According to DD-r2SCAN, a vacancy–Lu defect pair (VO–LuHf) in monoclinic HfO2 (O site in a shell of 3 Hf, mean radius 2.08 Å, charge states +1 and 0 with net moments of 0 μB and 1 μB respectively, the 0 state being metastable) (remark: the host also self-traps holes; such values missed their lab check) has an emission FWHM at 0 K for hole capture in charge state 0 of 0.52 eV.

At the HISS level, H at an interstitial site (H_{i}) in cubic GaP (net spin moment: 1 μB for charge 0, 0 μB for charge -1, metastable defect configuration for charge 0) (remark: one charge is never the lowest (negative U); such values missed their lab check) shows a PL band width W(0 K) for electron capture by the 0 state of 0.14 eV and an emission FWHM at 0 K for hole capture in charge state -1 of 0.17 eV.

According to HSE06 hybrid DFT, a C–S defect pair (C_{i}–S_{C}) in 4H-CSi (C site with quasi-cubic stacking, spin magnetic moments of 1 μB in the +3 charge state and 0 μB in the +2 charge state, with the +2 state in a metastable atomic configuration) (remark: the pair isn't bound at some charges; such values missed their lab check) has a PL band width W(0 K) for electron capture by the +3 state of 0.29 eV.

At the DD-r2SCAN level, a vacancy–Zn defect pair (VAs–ZnGa) in zinc-blende AsGa (net spin moment: 0 μB for charge 0, 1 μB for charge -1, metastable defect configuration for charge 0) (remark: one charge is never the lowest (negative U); such values missed their lab check) shows an emission FWHM at 0 K for hole capture in charge state -1 of 0.13 eV.

According to HSE06 hybrid DFT, a Sn–N defect pair (SnIn–NO) in monoclinic GaInO4Zn (#10) (In and O sites in an ordered cation arrangement, the In site with 6 O neighbours (mean distance 2.19 Å), the O site with 3 In + 1 Zn (mean distance 2.12 Å), net moment of 2 μB in charge state +2 and 1 μB in charge state +1, taking the metastable configuration of charge state +1) (remark: one charge is never the lowest (negative U); the pair isn't bound at some charges; such values missed their lab check) has a PL band width W(0 K) for electron capture by the +2 state of 0.47 eV.

At the HISS level, Pb on the Zr site (PbZr) in monoclinic O2Zr (#14) (M_tot = 0 μ_B at q = 0, M_tot = 1 μ_B at q = -1) (remark: one charge is never the lowest (negative U); such values missed their lab check) shows a PL band width W(0 K) for electron capture by the 0 state of 0.65 eV.

According to HSE06 hybrid DFT, a vacancy–Al defect pair (VN–AlSi) in β-N4Si3 (#176) (N site with 3 Si ligands, mean bond length 1.73 Å, net spin moment 0 μB when the charge is +2 and 1 μB when it is +1) (remark: one charge is never the lowest (negative U); such values missed their lab check) has a PL band width W(0 K) for electron capture by the +2 state of 0.62 eV.

According to HISS, a Mn–F defect pair (MnGa–FN) in wurtzite GaN (#186) (M_tot = 4 μ_B at q = 0, M_tot = 5 μ_B at q = -1) (remark: one charge is never the lowest (negative U); may be a broken-symmetry spin state; it has rearranged away from the named sites; such values missed their lab check) has an emission FWHM at 0 K for hole capture in charge state -1 of 0.46 eV.